Simulation summary

compound; symmetry; functional; remark; ΔE_mix vs. Cm Co2Pd3Ni and Cm Co2Pt3Ni [meV atom⁻¹]
Co4Ni2Pd3Pt3; P1; HSE06; doubtful: it includes the strain energy of another functional's geometry; 2.973